First-principles data

Task: estimate the r²SCAN-D4//ωB97X-D3(BJ) result for the vapor-phase conversion of TaH(CH3)2Cl2 and SiH4 into TaH2(CH3)Cl2 and SiH3CH3 by exchange of ligands (remark: not checked against measurements).
Answer: activation enthalpy ΔH‡ at 298 K for the singlet pathway from isolated reactants 86.9 kJ mol⁻¹

Q: What does RPBE//rev-vdW-DF2 give for the reaction CH3NC(CH3)NC* + O* → CH2NC(CH3)NC* + OH* on the Co(0001) surface (remark: not checked against measurements)?
A: The surface reaction energy ΔE, each adsorbate in its own cell is 0.67 eV.

Q: What does transition-state theory on rev-vdW-DF2//r²SCAN+rVV10 give for the etch step (*Si)SiCl3 + *Ge-Cl → *Si-*Ge + SiCl4(g), where the two that stay were already bonded before the step (SiCl4 leaving, with a neighbour's Cl; once the site has reacted with 2 HCl) on (2×1)-reconstructed Si0.5Ge0.5(100) surface with each dimer atom terminated by one chlorine atom (reactant geometry at the Si center: r(Si-Cl) = 2.04, 2.04, 2.04 Å, r(Si-Si) = 2.38 Å, the 2.38 Å bond dissociates, in-plane cell area 1.22 nm²) (remark: r2SCAN+rVV10 missed its lab check on barriers; includes the strain of a crowded layer; one random arrangement of the alloy)?
A: The common logarithm of the barrier-crossing rate coefficient in s⁻¹ at 25 °C is -6.9, the common logarithm of the barrier-crossing rate coefficient in s⁻¹ at 250 °C is 1.7 and the common logarithm of the barrier-crossing rate coefficient in s⁻¹ at 600 °C is 6.4.

Q: What does r²SCAN+rVV10 give for the band of the antisymmetric Si-C stretch of CH3 bonded to Si (mixed with the rock of CH3 bonded to Si; one mode per cell) at the reacting site before the step O-SiMe3* + InMe3 → O-InMe2* + SiMe4 (earlier: SiMe3(NMe2) binds at O-H and loses NMe2 as HNMe2) on hydroxylated α-cristobalite SiO2(101) (single silanols, 4.9 OH/nm²) (cell area 1.6 nm²) (remark: less sure, as it couples to atoms that were held)?
A: The portion of the band attributable to the stated motion is 43 %.

Q: What does r²SCAN+rVV10 give for the etch step (*C)3CF + F(g) → (*C)2CF2 + *C• (F• breaking the C-C back bond) on C(111):F diamond surface, one F per top C atom (0.88 nm² surface cell) (remark: this method missed its lab check on barriers; its electronic state is in doubt; semilocal DFT tends to lower or remove radicals' barriers)?
A: The barrier height for the reverse reaction is 0.98 eV.

Q: What does optB86b-vdW give for a bilayer of α-In2Se3-type In2S3 (fourfold side up) on α-In2Se3-type In2S3 (fourfold side down) sliding from AbBcA BaCcB to AbBcA CbAaC stacking (at -4% biaxial strain, sites lettered from the bottom, anions in capitals) (remark: not checked against measurements; a layer's own planes slip at some shifts, so it may keep its form only by symmetry; this method probably binds layers somewhat too strongly)?
A: The layer-layer binding energy is 20.06 meV/Å^2.

Task: estimate the vdW-DF2 result for HBr adsorbed on bare Au(111) (coverage 0.86 per nm², intact) (remark: the same calculation in r2SCAN+rVV10 missed its lab check; the real surface's reconstruction is left out).
Answer: E_ads (negative for stable adsorption) -0.21 eV

Task: estimate the optB88-vdW//rev-vdW-DF2 result for the reaction AlH3(N(CH3)3)* → AlH3* + N(CH3)3* on Rh(111) precovered with 1.3 hfac per nm² (1.57 nm² cell, hfac: hexafluoroacetylacetonate) (remark: the same calculation in rev-vdW-DF2 missed its lab check on clean surfaces' barriers; it may split as it lands; only an estimate, as no saddle converged).
Answer: reaction barrier measured from the adsorbed reactant 2.78 eV

Task: estimate the r²SCAN-D4/SMD//B3LYP-D4 result for the aqueous-phase scission of the Si-O linkage by H2PO4⁻ in the Si(CH3)(OH)2-OSi(OH)3 cluster representing an organosilicate low-κ dielectric (3 additional explicit H₂O, etchant at 1 mol L⁻¹, associative reaction path) (remark: this method missed its lab check; the change with temperature is unreliable).
Answer: per-bond log10 TST rate (rate in s⁻¹) for 1 M etchant at T = 80 °C 0.4 and per-bond log10 TST rate (rate in s⁻¹) for 1 M etchant at T = 160 °C 2.0

Task: estimate the HSE06 hybrid DFT result for a Si atom occupying an Y lattice site in cubic Y2O3 [Ia-3, No. 206] (Y site with 6 O ligands, mean bond length 2.28 Å, net spin moment 1 μB when the charge is +2 and 0 μB when it is +1) (remark: the carrier changes its orbital on the way; the host also self-traps holes; such barriers missed their lab check, and real ones can be far lower).
Answer: E_b (Marcus), hole capture, q = +1 0.05 eV

Q: What does LC-ωPBE-D3(BJ)/SMD//B3LYP-D4 give for HF2⁻ attack on a Si(OSiH3)F2-OSiH3 cluster representing SiO2 with Si–O bond rupture in aqueous medium (4 additional explicit H₂O, etchant at 1 mol L⁻¹, associative reaction path) (remark: this method missed its lab check)?
A: The Gibbs free energy of association of the separated reactants into the reactant complex at 25 °C is 31.9 kJ mol⁻¹, the Gibbs free energy of the first intermediate (adduct) relative to the separated reactants at 25 °C is 4.9 kJ mol⁻¹, the Gibbs free energy ΔG at 25 °C of the second transition state, in which the Si–F bond forms and hydrogen is transferred, referenced to infinitely separated reactants is 30.9 kJ mol⁻¹, the Gibbs free energy change from the separated reactants to the second intermediate, an adduct, at 25 °C is 2.4 kJ mol⁻¹, the G(INT3, adduct) − G(separated reactants) at 25 °C is -2.2 kJ mol⁻¹ and the Gibbs free energy of the fourth transition state (Si-O bond cleavage) relative to the separated reactants at 25 °C is 20.3 kJ mol⁻¹.

Task: estimate the HSE06 hybrid DFT result for near-interface Al_Zr in an a-ZrO2/a-Al2O3 stack (a-ZrO2 side, 0.7 Å from interface 1, site with 7 O nearest neighbors) (remark: one site in one model).
Answer: total spin magnetization in charge state -1 0.00 Bohr magnetons, d(Al–O), shortest bond of the Al atom, q = -1 1.782 Å and intrinsic atomic orbital (IAO) partial charge of Al in charge state -1 1.24 e

Task: estimate the LAK on r²SCAN geometries result for an O atom (bonded to 1 In and 2 Ga; 3.90 Å from the defect) at interstitial H (charge +1; as a hydroxyl; nearest metals Zn at 2.4 Å, In at 2.6 Å, Zn at 2.8 Å, Ga at 3.2 Å and Ga at 3.4 Å) in amorphous In-Ga-Zn-O (In:Ga:Zn = 3:2:1) (remark: such values missed their lab check; a learned potential made the glass).
Answer: ¹⁷O quadrupole coupling constant (C_Q) 4.42 MHz

Task: estimate the r2SCAN meta-GGA result for a Zn atom (bonded to 4 O; 3.87 Å from the defect) at an O vacancy with one H 2.3 Å away (charge -1; as H on metal; the missing O was bonded to 1 In and 2 Ga; the metals nearest to the vacant site are Ga at 1.5 Å, Zn at 1.6 Å, Zn at 2.3 Å, Ga at 2.5 Å and Ga at 3.0 Å) in amorphous InGaZnO4 (remark: not checked against measurements; a learned potential made the glass; metals trap two of the electrons, and in HSE06 such forms are almost never as stable as charge +1; without the cell's charged background, about 0.2 eV higher per unit of positive charge; with the core hole its sign may differ).
Answer: Zn 1s BE shift (initial state only) vs. mean Zn BE of the defect-free film 0.14 eV and initial-state Zn 1s core-level shift (CLS) from the same atom's binding energy in the pristine structure 0.05 eV

Task: estimate the PBE0-D3(BJ)//ωB97X-D3(BJ) result for the gas-phase ion-pair formation e⁻ + AlMe2(hmds) → AlMe(hmds)⁺ (rearranged) + CH3⁻ + e⁻ (hmds: bis(trimethylsilyl)amido) (remark: not checked against measurements).
Answer: E_th (thermochemical, 0 K) 8.86 eV

Task: estimate the r²SCAN+rVV10//rev-vdW-DF2 result for the reaction Ni(Me-amd)2* → Ni(CH3NC(CH3)NCH2)(Me-amd)* + H* on Ni/Si-terminated NiSi(111) precovered with 2.6 Si per nm² (1.54 nm² cell, Me-amd: N,N'-dimethylacetamidinate) (remark: the same calculation in rev-vdW-DF2 missed its lab check on clean surfaces' barriers; the saddle has no imaginary mode on a rigid slab; DFT didn't follow the whole path; it binds differently on the clean surface).
Answer: ΔE_TS relative to the clean surface (gas-phase reference for both) 2.40 eV